Calculated properties

Crystal & Symmetry & System & Method & Remark & Result \\
\hline
otherwise hydrogen-covered silicon (110) face & - & band of the Si-H stretch of SiH bonded to three Si (2 modes per cell) beside the reacting site before the step SiH2Cl2(g) → SiH2Cl* + Cl* (at two bonded surface atoms (bare Si and bare Ge)), supercell cross-section 1.3 nm² & rev-vdW-DF2 & - & average interatomic distance in the bonds that stretch 1.509 angstrom \\
rutile TiO2 & - & point defect Ta(Ti), charge 0, spin 1/2, about C2v symmetry, nucleus: O with 3 Ti at 1.86 to 2.03 Å, 2.03 Å from the atom with the most spin, mean of 2 alike, the higher in isotropic coupling's size of 2 such & r2SCAN on HSE06 geometries & the defect's images may have set the spin's place; the sign means little, as η is near 1 & ¹⁷O quadrupole coupling constant 1.12 MHz \\
gaseous WCl5(NEt2) & - & name: pentachloro(diethylamido)tungsten & G0W0@ωB97X-D3(BJ)//ωB97X-D3(BJ) & not checked against measurements & IE of occupied level 13, numbered from the top with degenerate levels merged 14.4 eV; IE of occupied level 14, numbered from the top with degenerate levels merged 14.4 eV; IE of occupied level 15, numbered from the top with degenerate levels merged 14.7 eV; IE of occupied level 16, numbered from the top with degenerate levels merged 15.4 eV; IE of occupied level 17, numbered from the top with degenerate levels merged 15.4 eV; IE of occupied level 18, numbered from the top with degenerate levels merged 17.1 eV \\
a-InGaZnO (In:Ga:Zn = 3:2:1) & - & Ga atom (bonded to 5 O; 3.71 Å from the defect) at interstitial H (charge -1; as H on metal; nearest metals In at 1.8 Å, Ga at 1.9 Å, Ga at 2.3 Å, In at 2.6 Å and Ga at 3.7 Å) & r2SCAN meta-GGA & such values missed their lab check; a learned potential made the glass; usually not the lowest form at this charge; includes a lasting rearrangement of the glass & ⁷¹Ga quadrupole coupling C_Q (eQV_zz/h) 19.0 MHz; asymmetry parameter of the nuclear quadrupole interaction 0.30 \\
SiH3SiH2 adsorbed on Mo(321) already carrying 6.3 Br adatoms per square nanometre & - & cell cross-section 1.11 nm^2 & r2SCAN+rVV10//rev-vdW-DF2 & the same calculation in rev-vdW-DF2 missed its lab check on clean surfaces; the layer rearranges into a higher form than its reference, and a lower one may exist & E_form using SiH4 gas and H2 gas as references -1.93 eV \\
a single Mo adatom on Pt(111) under 3% of biaxial compression & - & - & DFT (PBEsol) & not checked against measurements; functionals disagree on its spin & lowest hopping diffusion barrier 0.141 eV \\
clean Rh(111) & - & ordered monolayer of the carboxylic acid C12H25NO2 (R-COOH → RCOO* + ½ H2, R = 11-aminoundecyl), 4.02 molecules/nm², 1 per cell & rev-vdW-DF2 & this kind of calculation missed its lab check & height of the monolayer's topmost atom above that of the uncoated surface, excluding hydrogen atoms 13.6 angstrom \\
unsupported (001) nanosheet comprising 6 cationic layers of orthorhombic Pca21-ZrO2 & - & polar along c, 1×2 in-plane supercell, 2 ion pairs adsorbed (OH⁻ on the positive side, H⁺ on the negative side), 1 substitutional beryllium on zirconium sites and 1 oxygen vacancy per 53 Å² supercell, dopants in the cation plane nearest the negative polar surface & PBEsol on r2SCAN+rVV10 geometries & not checked against measurements & solution energy per beryllium atom from wurtzite BeO, releasing monoclinic ZrO2 0.128 eV per Be \\
Nb2N & P-31m & O migration by the interstitial mechanism & PBEsol on rescaled r2SCAN geometries & not checked against measurements & 3D migration energy barrier E_m without zero-point correction 2.82 eV; ZPE-corrected 3D migration barrier (ZPE from r2SCAN) 2.82 eV \\
AlN(0001), with OH on three in four of the top Al atoms and H2O on the rest & - & Cl atom (bonded to Zr; accepting an H bond from O; one of 4 alike) of intact adsorbed ZrCl4, coverage 1.00 per nm² & HSE06 ΔSCF on r2SCAN+rVV10 geometries & not checked against measurements; the slab has an unscreened polarization field; the surface is metastable, as it has a lower form; partly dissociated, with a bond stretched by over 18%; a bond of the surface opens & Cl 2p3/2 BE shift (reference: Cl attached to Zr in ZrCl4 vapor) -3.30 eV \\
clean hexagonal La2O3(0001) & - & O atom (bonded to H and C, and to La of the surface) of intact adsorbed acetic acid, areal coverage of 0.83 per square nanometer & HSE06 ΔSCF on r2SCAN+rVV10 geometries & not checked against measurements; at best metastable, as a reacted form is lower; a little less sure, as it converged slowly & O 1s BE shift (ref. O bound to H and C in AcOH gas) -3.16 eV \\
one Fe adatom at the A step of Co(0001), the step with a square microfacet & - & - & transition-state theory on RPBE & the same calculation in r2SCAN+rVV10 missed its lab check on barriers & hopping rate per path along the step edge, at its foot, at 25 °C 8.5e+07 s⁻¹; hopping rate per path along the step edge, at its foot, at 100 °C 6.8e+08 s⁻¹; hopping rate per path along the step edge, at its foot, at 250 °C 7.2e+09 s⁻¹; hopping rate per path along the step edge, at its foot, at 400 °C 2.7e+10 s⁻¹ \\
aqueous etching of the B–O linkage of the cluster B(OH)F-OSi(OH)3, modelling borosilicate glass, by HF in combination with H3PO4 & - & 1 M pre-complexed etchant, +3 explicit H2O, associative route, alternative to the lowest route found & r2SCAN-D4/SMD//B3LYP-D4 & this method missed its lab check; rough, as a constrained structure stands in for a saddle & Δ‡G at 25 °C (greatest increase from the reactants or any preceding local minimum) 50.0 kJ mol⁻¹ \\
breaking by water, helped by NH3, of the Si-Si bond of an edge SiHF-Si on a ten-atom silicon cage capped with H (a (100)-face cluster model of silicon), in aqueous solution & - & 1 M etchant, 3 more waters treated explicitly, associative channel & LC-ωPBE-D3(BJ)/SMD//B3LYP-D4 & this method missed its lab check; no saddle was found, so a constrained structure stands in for it & G(TS2) − G(separated reactants) for the Si–Si bond-breaking step at 25 °C 46.8 kJ mol⁻¹ \\
bare monoclinic HfO2(-111) & - & reaction HfCp(NMe2)3 → Hf(C5H5)(NMe2)2* + NMe2* (dissociative adsorption), periodic surface cell, 1.31 nm² & rev-vdW-DF2//r2SCAN+rVV10 & r2SCAN+rVV10 missed its lab check on barriers; a higher saddle may lie on the way; the saddle covers only a later part of the step; the saddle covers only part of the step; the saddle may be that of another motion & energy barrier of the reverse step 0.81 eV \\
SiBr3CH3(ads) → SiBr3(ads) + CH3(ads) on ZrSi2(021) (Si termination, axis order c < a < b) & - & - & RPBE//rev-vdW-DF2 & only an estimate, as no saddle converged; further bonds break past the saddle; the reactant is unbound in this method, so this means little & E_TS − E_IS, with the adsorbed reactant as initial state 1.75 eV \\
HCHO* dissociation to HCO* + H* on CH2CHCH2/Ru(0001) with 2.9 CH2CHCH2 species/nm² & - & cell cross-section 1.02 nm^2 & harmonic transition-state theory on rev-vdW-DF2 & this method missed its lab check on clean surfaces' barriers; an adsorbed state may be short-lived & 300 °C reverse rate constant per site at unit coverages, log10(k/s⁻¹) 8.1 \\
reaction Al(C2H5)3* → Al(C2H5)2* + C2H5* on Al-terminated γ-TiAl(110) precovered with 8.8 CH3 per nm² & - & cell cross-section 1.37 nm^2 & r2SCAN+rVV10//rev-vdW-DF2 & the same calculation in rev-vdW-DF2 missed its lab check on clean surfaces' barriers; the layer has a lower arrangement that the search missed; the surface itself rearranges; the search may have missed a lower arrangement of the layer; may include a further rebuilding of the surface; the layer is metastable; the slab's lower magnetic state isn't used & apparent activation energy relative to the gas-phase reactant 0.26 eV \\
bixbyite-structure In2O3(111) surface hydroxylated with 3.4 bridge-bonded OH per nm² & - & reaction O-ZnCl* + H2O → O-Zn(OH)* + HCl (co-reactant's ligand exchange; following O-H* + ZnCl2 → O-ZnCl* + HCl; the grafted Zn is bonded to one O and one OH of the surface), periodic surface cell, 1.78 nm² & ωB97M-V//r2SCAN+rVV10 & not checked against measurements & E_ads before reaction (negative = bound) -1.27 eV; ΔE_rxn from the separated reactants to the separated products 1.24 eV; reaction energy ΔE, separated reactants → separated products, at the most favorable site found 1.10 eV \\
4H-SiC & P63mc & nearest-neighbor C(Si)–P(Si) pair, 4H polytype, charge 0, spin 1/2, on the quasi-cubic site of Si and the quasi-cubic site of Si, about C1 symmetry, nucleus: Si with 4 C at 1.88 to 1.90 Å, 2.67 Å from the atom with the most spin & PBEsol on HSE06 geometries & this charge is never the stable one; the isotropic part lacks core polarization & ²⁹Si isotropic hyperfine coupling constant -39.9 MHz; ²⁹Si anisotropic HFCC A_aniso (A∥ = A_iso + 2A_aniso) -2.49 MHz \\
mono-H-terminated Ge(100)-(2×1) (one H bonded to each dimer atom) following adsorption of 1.6 HF per nm² & - & removal of one surface atom as GeF2(g), 1.28 nm^2 surface supercell & HSE06//r2SCAN+rVV10 & not checked against measurements; a rebuilt layer, which a real surface needn't reach; an upper bound & minimum removal energy over the sites sampled, any ligands coming from the surface 2.22 eV \\
interstitial-type B defect near the boundary of non-crystalline Al2O3 on non-crystalline InGaZn4O7 & - & 1.2 Å from interface 1 in a-InGaZn4O7, bonded to 3 O for q = +3 and to 3 O for q = +1 & HISS & one site in one model; shallow levels aren't counted; its depth differs with its charge & stable charge state across the a-InGaZn4O7 band gap 3 e \\
the reaction TiBr4* + SiCl3* → TiBr3* + SiBrCl3* on Si-terminated TiSi(210) (axes b < c < a) & - & - & rev-vdW-DF2 & this method missed its lab check; only an estimate, as no saddle converged; the top lies below the separated reactants or products & transition-state energy relative to the separately adsorbed reactants 1.34 eV \\
H2O2 adsorbed on fluorinated bixbyite Y2O3(111), with 3.1 bridging F per nm² & - & coverage 0.52 per nm², reacted: split into O2H (on Y) and H (on O), 1 O-H bond opened & ωB97M-V//r2SCAN+rVV10 & not checked against measurements; other products may be lower & energy change on reactive adsorption of the gas-phase molecule (negative if exothermic) -2.29 eV \\